{"compound": "hydroxylated monoclinic HfO2(-111), with 2.3 terminal OH, 2.3 bridging OH and 2.3 H2O per nm²", "system": "one impact of a neutral 50 eV Ar atom, incident along the normal, on a line that passes 1.16 Å from H 0.2 Å above the top and 1.18 Å from O 0.3 Å below the top, slab at 0 K, at the moment of the greatest force on the projectile", "method": "RPBE on r²SCAN geometries", "remark": "not checked against measurements; one trajectory, not a mean", "PE vs. resting slab + distant projectile [eV]": 29.19}
{"compound": "alpha-quartz GeO2", "space_group": "P3121", "system": "Al–N complex (Al_Ge–N_O), charge +1, C1 symmetry, atom: the defect's N, with 1 O, 1 Ge and 1 Al as neighbours", "method": "DFT (r2SCAN)", "Einstein wavenumber ν̃_E in the stiffest direction with the remaining atoms held fixed [cm^-1]": 918, "Einstein wavenumber along the intermediate principal axis (all other atoms fixed) [cm^-1]": 645, "single-atom vibrational frequency in the softest direction with all other atoms frozen [cm^-1]": 365}
{"compound": "rutile TiO2", "space_group": "P42/mnm", "system": "vanadium on the Ti site, charge -1, spin 1, about D2h symmetry, nucleus: Ti with 6 O at 1.89 to 2.00 Å, 2.92 Å from the atom with the most spin, mean of 2 alike", "method": "r²SCAN on HSE06 geometries", "Voronoi spin population of the atom [electrons]": 0.030}
{"compound": "amorphous SiOCN with 11% H (modelled as Si40O40N18C10H14)", "system": "reaction Si-O + CH3OH → Si-OCH3 + H-O of one molecule with one Si-O bond, mean over 3 typical bonds", "method": "rev-vdW-DF2 on r²SCAN+rVV10 geometries", "remark": "the same calculation in r2SCAN+rVV10 missed its lab check on reaction energies; the glass is a bond-switching model; at some sites the attacked bond doesn't fully break", "product-state energy with the free molecule plus empty glass as the zero of energy (negative = more stable) [eV]": 1.51}
{"compound": "α-Al2O3", "space_group": "R-3c", "system": "C on O's site next to a vacancy of O, net spin 1 μB at charge +3 and 0 μB at charge +2", "method": "HISS", "remark": "it has rearranged away from the named sites; one charge is never the lowest (negative U); such values missed their lab check", "photoluminescence linewidth at 0 K for recombination of a conduction-band electron with the defect in charge state +3 [eV]": 0.82, "luminescence band width at 0 K for capture of a hole by the defect with charge +2 [eV]": 0.78}
{"compound": "ZrO2:La,Cl (P21/c monoclinic) with 6.25% cation-site La and 3.12% anion-site Cl", "system": "stress-free, one quasi-random Zr30La2O62Cl2 cell", "method": "DFT (LDA)", "one third of the trace of the static dielectric tensor at fixed strain": 20.5, "smallest principal component of the clamped static dielectric tensor": 17.3, "middle principal static relative permittivity at fixed strain": 21.3, "largest principal low-frequency dielectric constant, clamped (fixed strain)": 22.8}
{"compound": "the gas-phase ligand exchange RuOF4 + SiH(CH3)3 → RuH(O)F3 + SiF(CH3)3", "method": "PBE0-D3(BJ)//ωB97X-D3(BJ)", "remark": "not checked against measurements; a species has a lower, rearranged form", "enthalpy change from reactants to products at 298 K [kJ/mol]": -184.0}
{"compound": "amorphous InGaO_x (In/Ga = 2/1)", "system": "metal with a share of the trapped electrons at an O vacancy holding one H (charge -1; with two electrons trapped on metals)", "method": "DFT (r2SCAN)", "remark": "such values missed their lab check; a learned potential made the glass; most sites may ionize in a larger cell; some sites aren't minima in HSE06; some sites include a lasting rearrangement of the glass; most sites are probably less stable than at charge +1", "mean abs(C_Q) of ⁷¹Ga for 16 sites with Ga as that atom [MHz]": 17.4, "smallest magnitude of the ⁷¹Ga quadrupole coupling constant C_Q over 16 sites where the metal is Ga [MHz]": 8.4, "absolute ⁷¹Ga C_Q (highest of 16 sites where that metal is Ga) [MHz]": 29.9, "site-to-site variation (1σ) in the magnitude of the ⁷¹Ga nuclear quadrupole coupling constant C_Q among 16 gallium sites [MHz]": 5.6, "site-averaged size of the nuclear quadrupole coupling constant C_Q of ⁷¹Ga over 11 sites with 3 O neighbors [MHz]": 18.2, "site-averaged size of the nuclear quadrupole coupling constant C_Q of ⁷¹Ga over 4 sites with 4 O neighbors [MHz]": 16.6}
{"compound": "the reaction Rh(hfac)(CO)2* → Rh(hfac)(CO)* + CO* on Rh(211) precovered with 5.6 Al per nm²", "system": "1.78 nm² cell, hfac: hexafluoroacetylacetonate", "method": "harmonic transition-state theory on RPBE//rev-vdW-DF2", "remark": "it may split as it lands; may be too fast, as any rise to the separated fragments isn't counted", "log10 of the forward rate coefficient in s⁻¹ at 200 °C": 10.1, "log10 of the forward rate coefficient in s⁻¹ at 300 °C": 10.5, "log10 of the forward rate coefficient in s⁻¹ at 400 °C": 10.9}
{"compound": "amorphous In2O3", "system": "one He atom, at one cell's bottleneck, in a ring of 5 In and 5 O atoms, centred 1.41 Å from the nearest atom of the undisturbed glass, closest contact He to O 2.04 Å", "method": "rev-vdW-DF2 on r²SCAN+rVV10 geometries", "remark": "not checked against measurements; a learned potential made the glass; bonds of the glass change", "overall permeation barrier along the optimal minimum-energy path (MEP) through the glass, referenced to the isolated gas species [eV]": 1.92, "diffusion activation energy ED (maximum along the most favourable pathway through the glass, measured from the most stable site) [eV]": 1.40}
{"compound": "amorphous InZnO_x (In/Zn = 5/1)", "system": "O atom (bonded to 4 In; 2.81 Å from the defect) at interstitial H (charge -1; as H on metal; nearest metals In at 1.8 Å, In at 2.3 Å, In at 2.4 Å, In at 3.6 Å and In at 3.7 Å)", "method": "DFT (r2SCAN)", "remark": "not checked against measurements; a learned potential made the glass; usually not the lowest form at this charge; includes a lasting rearrangement of the glass; without the cell's charged background, about 0.2 eV higher per unit of positive charge; with the core hole its sign may differ", "initial-state contribution to the O 1s binding energy shift from the average over O atoms in the defect-free film [eV]": 0.45, "change in the atom's initial-state O 1s binding energy on introducing the defect [eV]": 0.27}
{"compound": "intermetallic Ni2Al3", "space_group": "P-3m1", "system": "Nb impurity, rich limits set by the pure elements or spontaneous vacancies, ignoring other compounds", "method": "DFT (r2SCAN)", "remark": "this method missed its lab check; may not be converged with the cell's size; this route is in doubt", "equilibrium activation energy Q for diffusion via Ni vacancies in the Ni-rich limit, measured from its lowest-energy site [eV]": 6.35, "Al-rich equilibrium activation enthalpy of diffusion via V_Ni, with its most stable site as the zero of energy [eV]": 2.09}
{"compound": "β-Ga2O3", "space_group": "C2/m", "system": "Zn interstitial, charge +2, no free-carrier scattering, 1e20 defects/cm³", "method": "r²SCAN + T-matrix and Boltzmann transport", "remark": "this method missed its lab check on dopants that give free carriers; the defect's scattering is probably a little low", "average phonon-defect scattering rate at 1.5 THz [ns⁻¹]": 8.2, "average phonon-defect scattering rate at 2 THz [ns⁻¹]": 54, "average phonon-defect scattering rate at 3 THz [ns⁻¹]": 170, "average phonon-defect scattering rate at 4 THz [ns⁻¹]": 160, "average phonon-defect scattering rate at 6 THz [ns⁻¹]": 150}
{"compound": "initially bare Si(100), with buckled dimers (p(2×2)), then modified (added HBr: 3.4 per nm²)", "system": "recoil ejection of H from the surface, kick along the outward normal to the H atom, which has 1 H-Si bond to the surface and lies 0.62 Å below the highest atom, 1.18 nm² cell at 0 K", "method": "r²SCAN molecular dynamics", "remark": "not checked against measurements", "estimated outward kinetic energy of the ejected H atom after a recoil of 3.719 eV [eV]": 0.09, "estimated outward kinetic energy of the ejected H atom after a recoil of 5.224 eV [eV]": 1.65}
{"compound": "nickel silicide NiSi2", "space_group": "Fm-3m", "system": "N–vacancy complex (N_i–V_Si), in a hole beside the vacant site", "method": "LAK + defect scattering theory", "remark": "not checked against measurements; the real crystal may never be dilute in its defects", "specific residual resistivity (dilute limit) [μΩ cm per at.%]": 39.6}
{"compound": "Ta", "space_group": "Im-3m", "system": "V solute substituting for Ta at the screw dislocation with Burgers vector 1/2⟨111⟩, Burgers vector 1/2⟨111⟩, line along ⟨111⟩, one defect per 8.5 Å of line", "method": "DFT-PBEsol", "shortest bond length of V at the dislocation core [Å]": 2.69, "Löwdin Q(V), core site [e]": 0.36, "distance from the dislocation core center to the most stable site [Å]": 2.9, "excess Voronoi cell volume at its preferred segregation site in the solute-free core [%]": 0.6}
{"compound": "layered hexagonal (held flat) GaN with Lu on 33.3% of the cation sites", "system": "clamped to the wurtzite phase's (0001) plane at -1% biaxial strain, one quasi-random Ga32Lu16N48 cell", "method": "HSE06 on r²SCAN+rVV10 geometries", "remark": "not checked against measurements", "highest occupied eigenvalue with the wurtzite film's set to zero (anion alignment) [eV]": 0.67, "conduction band offset (this phase's CBM minus the wurtzite film's, aligned on the anions) [eV]": 0.14}
{"compound": "As vacancy near the interface of In0.5Al0.5As strained in-plane to the In0.5Ga0.5As(001) lattice", "system": "6.6 Å into the In0.5Ga0.5As from interface 1, at a site bonded to 2 Ga + 2 In", "method": "hybrid DFT (HSE06)", "remark": "one site in one model; one charge is only metastable; not converged with the cell's size; this method missed its lab check; includes rebonding", "vertical CTL from q = -1 to q = -2 with respect to the In0.5Ga0.5As VBM [eV]": 1.60, "E_rel (q: -1 → -2, after the vertical transition) [eV]": 0.43, "vertical CTL from q = -2 to q = -1 with respect to the In0.5Ga0.5As VBM [eV]": 0.67, "E_rel (q: -2 → -1, after the vertical transition) [eV]": 0.50, "1D configuration coordinate offset ΔQ, charge states -1/-2 [amu^½ Å]": 9.0}
{"compound": "pristine Si0.5Ge0.5(100) with buckled dimers in a p(2×2) arrangement", "system": "S atom (bonded to 2 H, and to Si of the surface) of intact adsorbed H2S, coverage 0.82 per nm²", "method": "HSE06 ΔSCF on r²SCAN+rVV10 geometries", "remark": "not checked against measurements; one random arrangement of the alloy; at best metastable, as a reacted form is lower", "S 2p3/2 binding energy shift relative to S bonded to 2 H in gas-phase H2S [eV]": -0.81}
{"compound": "ordered In0.5Al0.5P", "space_group": "P-4m2", "system": "Nb on the In site", "method": "DFT (r2SCAN)", "remark": "the spin is unsure", "Nb local moment for q = -1 (PAW sphere) [μB]": 1.53}
{"compound": "HfZrO4", "space_group": "P-1", "system": "K on Hf's site, an ordered alloy", "method": "hybrid DFT (HSE06)", "remark": "the host's gap may be too narrow", "(+/-) level relative to the valence band maximum [eV]": 1.32, "(+/-) level's depth below the conduction band minimum [eV]": 4.12, "(-/3-) level relative to the valence band maximum [eV]": 1.70, "(-/3-) level's depth below the conduction band minimum [eV]": 3.75}
{"compound": "the reaction SiCl* → Cl* + Si* on Ni-terminated δ-Ni2Si(100) (axes b < a < c) precovered with 15.3 Si per nm²", "system": "1.05 nm² cell", "method": "RPBE//rev-vdW-DF2", "remark": "the surface itself rearranges; the barrier may be too high, as the path starts above the reactants' lowest state", "activation barrier relative to the adsorbed reactant [eV]": 0.93}
{"compound": "the reaction Ru(cymene)(chd)* + O* → Ru(chd)* + cyclo[C(CH(CH3)2)CH(O)CHC(CH3)CHCH]* on Ru(0001) precovered with 5.0 O per nm²", "system": "1.59 nm² cell, chd: 1,3-cyclohexadiene, cymene: p-cymene", "method": "optB88-vdW//rev-vdW-DF2", "remark": "the same calculation in rev-vdW-DF2 missed its lab check on clean surfaces' barriers; only an estimate, as no saddle converged; the clean surface's cell may differ in width; the clean surface's value is doubtful", "coverage-induced shift of the transition-state energy from its clean-surface value, both relative to the gas phase [eV]": 0.94}
{"compound": "solid V(S2CNEt2)2O", "system": "molecular crystal, space group P21/c, 4 formula units per primitive cell", "method": "rev-vdW-DF2", "average vanadium–oxygen bond length [Å]": 1.611, "average vanadium–sulfur bond length [Å]": 2.405, "minimum intermolecular H–H distance [Å]": 2.03, "nearest S–H distance between neighboring molecules [Å]": 2.77, "nearest O–H distance between neighboring molecules [Å]": 2.43, "nearest V–C distance between neighboring molecules [Å]": 4.11}